DFT (PBEsol) gives tetragonal LaSrO₂Br [I4mm] a B0 of 38 GPa.
DFT (PBEsol) gives SnGeSi6 [I-4] a hole conductivity effective mass (directional harmonic mean) of 0.186 m_0.